First-principles data

- NaO2Cl [C2/c]: PBEsol+D3(BJ) E_form -0.8 eV/atom [lab value: formation enthalpy -73.85 kcal/mol (298 K)]
- Mg5TiAl2 [C222]: LDA (remark: doubtful) E_form 0.1 eV/atom
- LiInGeF6 [P312]: PET-MAD-S 1.6 (machine-learned potential) E_form -2.7 eV/atom
- Ag2HfCl6 [R-3]: GGA-PBEsol E_form -1.2 eV/atom
- Mg2Sc2Rh3 [R-3m]: OFR2 (remark: doubtful: it includes the strain energy of another functional's geometry) E_form -0.6 eV/atom
- GaLaSi2 [P-3m1]: SCAN (remark: doubtful: it includes the strain energy of another functional's geometry) E_form -0.5 eV/atom
- Tl2MgSrCl6 [R-3]: HSE E_form -1.8 eV/atom
- RhSrP [P63/mmc]: r²SCAN E_form -1.0 eV/atom
- AgTlGeF6 [P312]: r²SCAN E_form -2.2 eV/atom
- NbMoTi2C4 [P4mm]: HSE E_form -0.7 eV/atom
- Al5As3O3 [Pmm2]: SOGGA E_form -1.3 eV/atom
- Al2VNb [I4/mmm]: HSE E_form -0.3 eV/atom